First-principles data

intermetallic Co2RhNi2Al5 (Amm2), -1% (010) biaxial strain / GGA-PBEsol / density of states within about 0.2 eV of the Fermi level: 0.501 states/eV per atom / energy relative to the unstrained cell: 2.994 meV/atom / mean in-plane stress, positive in tension: -4.164 GPa
cerium iron germanide (CeFeGe2) (Cmcm), constrained to the CeFeSi2 lattice / HISS (remark: doubtful: the k-mesh, or the interpolation on it, may be too coarse) / density of states within about 0.2 eV of the Fermi level: 0.550 states/eV per atom
nickel palladium germanide (Ni2Pd4Ge3) (Amm2), -1% (001) biaxial strain / r²SCAN / density of states within about 0.2 eV of the Fermi level: 0.298 states/eV per atom
Ag5PdAl (P1) / optPBE-vdW / density of states within about 0.2 eV of the Fermi level: 0.313 states/eV per atom
intermetallic Ta5Os (P4/mmm) / r²SCAN-L / density of states within about 0.2 eV of the Fermi level: 0.715 states/eV per atom
YRuIr (Imma) / SCAN / density of states within about 0.2 eV of the Fermi level: 0.915 states/eV per atom
intermetallic Sc5Rh4Cu (P4/mmm), under +1.5% shear between [100] and [001] / r²SCAN / density of states within about 0.2 eV of the Fermi level: 0.403 states/eV per atom / energy relative to the unstrained cell: 0.602 meV/atom / shear stress: 0.805 GPa
intermetallic GdHgGa (P63/mmc), uniaxially strained by -1% along [1-100] / GGA-PBEsol / density of states within about 0.2 eV of the Fermi level: 0.590 states/eV per atom / spin polarisation near the Fermi level: -18.29 % / largest spin moment on one atom: 6.889 μB / energy relative to the unstrained cell: 0.995 meV/atom / uniaxial stress, positive in tension: -1.239 GPa